Simulation summary

MoSeTe (P-6m2, no. 187), under biaxial strain of +1% in the (0001) plane | rev-vdW-DF2 | lattice strain perpendicular to the (0001) planes -0.493 %
lonsdaleite Ge, under biaxial strain of -2.4% in the (0001) plane | PBEsol | lattice strain perpendicular to the (0001) planes 0.854 %
Si3Ge2Sn (P3m1), +1.2% biaxial strain in the (0001) plane | PBEsol | lattice strain perpendicular to the (0001) planes -0.520 %
MgZnPI (P3m1, no. 156), under biaxial strain of +1.6% in the (0001) plane | PBEsol | lattice strain perpendicular to the (0001) planes -0.836 %
SnSb<sub>2</sub>Te<sub>4</sub> (R-3m, no. 166), under biaxial strain of -1.6% in the (0001) plane | rev-vdW-DF2 | lattice strain perpendicular to the (0001) planes 1.881 %
Pb2SnI6 (P-3m1), +1.5% biaxial strain in the (0001) plane | rVV10 | lattice strain perpendicular to the (0001) planes -1.589 %
CrZrCN (R3m, no. 160), under biaxial strain of -1% in the (0001) plane | PBEsol (remark: not the ground state) | lattice strain perpendicular to the (0001) planes 0.640 %
TaNbN<sub>2</sub> (P-6m2, no. 187), under biaxial strain of -2.4% in the (0001) plane | PBEsol | lattice strain perpendicular to the (0001) planes 0.951 %
SnSi7 (R3m), -1% biaxial strain in the (0001) plane | PBE | lattice strain perpendicular to the (0001) planes 0.476 %
ZrMoP (P-62m, no. 189), under biaxial strain of +0.8% in the (0001) plane | PBEsol | lattice strain perpendicular to the (0001) planes -0.607 %
2H-SnS<sub>2</sub>, under biaxial strain of -0.8% in the (0001) plane | PBE+D3(BJ) | lattice strain perpendicular to the (0001) planes 0.708 %
NbWSe<sub>2</sub>Te<sub>2</sub> (P3m1, no. 156), under biaxial strain of -1% in the (0001) plane | PBE+D3(BJ) | lattice strain perpendicular to the (0001) planes 0.463 %
CuInO<sub>2</sub> (P3m1, no. 156), under biaxial strain of -0.75% in the (0001) plane | PBE | lattice strain perpendicular to the (0001) planes 0.858 %
Ti<sub>2</sub>Sn (P6<sub>3</sub>/mmc, no. 194), under biaxial strain of +0.5% in the (0001) plane | PBEsol | lattice strain perpendicular to the (0001) planes -0.170 %
AlBN2 (P3m1), -2.4% biaxial strain in the (0001) plane | PBEsol | lattice strain perpendicular to the (0001) planes 0.839 %
RuPdSi<sub>4</sub> (R-3m, no. 166), under biaxial strain of +1% in the (0001) plane | PBE | lattice strain perpendicular to the (0001) planes -1.424 %